{"compound": "Fe3Co4Sn2", "space_group": "P-3m1", "method": "SevenNet-l3i5 (machine-learned potential)", "C11 [GPa]": 244.6, "C12 [GPa]": 149.5, "C13 [GPa]": 115.6, "C33 [GPa]": 249.1, "C44 [GPa]": 27.47}
{"compound": "Fe1 Mn1 Ni5 Pt1", "space_group": "Amm2", "system": "+3% [100] uniaxial strain", "method": "BLYP", "computed bandgap energy [eV]": 0.00}